| Formula | Space group | System | Functional | Remark | Result |
|---|---|---|---|---|---|
| TiP-type ZrAs | - | Pb substituting for As (Pb<sub>As</sub>) (site 2 of 2), 1 in 16 | DFT-PBE | - | D(E) averaged from about 0.4 eV below to about 0.4 eV above E<sub>F</sub> 0.377 states/eV per atom |
| Si<sub>4</sub>Ge<sub>2</sub>CSn | #156 | - | DFT-PBEsol | - | D(E) averaged from about 0.4 eV below to about 0.4 eV above E<sub>F</sub> 0.190 states/eV per atom; alloy formation enthalpy from the P3m1 parent compounds Si<sub>4</sub>Ge<sub>3</sub>Sn and Si<sub>4</sub>C<sub>3</sub>Sn 236.7 meV/atom |
| PtHg4 | Im-3m | - | DFT-PBE | - | D(E) averaged from about 0.4 eV below to about 0.4 eV above E<sub>F</sub> 0.198 states/eV per atom |
| Ca3VCAs2 | P-6m2 | Ta substituting for V, 1 in 4 | DFT-PBEsol | - | D(E) averaged from about 0.4 eV below to about 0.4 eV above E<sub>F</sub> 0.663 states/eV per atom; spin polarization ratio near the Fermi energy 13.26 %; total magnetic moment per cell 6.93 μB; maximum site-projected spin moment 1.734 μB |
| MoN | #194 | neutral Mo vacancy (V<sub>Mo</sub>) (site 1 of 2), 32-atom cell | optB88-vdW | - | D(E) averaged from about 0.4 eV below to about 0.4 eV above E<sub>F</sub> 0.387 states/eV per atom |
| Ag<sub>3</sub>AsS<sub>4</sub> | #215 | - | DFT-r2SCAN | doubtful | D(E) averaged from about 0.4 eV below to about 0.4 eV above E<sub>F</sub> 0.094 states/eV per atom |
| TiGeSi | #13 | - | DFT-PBE | - | D(E) averaged from about 0.4 eV below to about 0.4 eV above E<sub>F</sub> 0.370 states/eV per atom |
| CoNiAl | #156 | neutral Ni-on-Co antisite defect (Ni<sub>Co</sub>), 27-atom cell | DFT-PBEsol | - | D(E) averaged from about 0.4 eV below to about 0.4 eV above E<sub>F</sub> 1.004 states/eV per atom; spin polarization ratio near the Fermi energy -27.99 %; maximum site-projected spin moment 1.044 μB |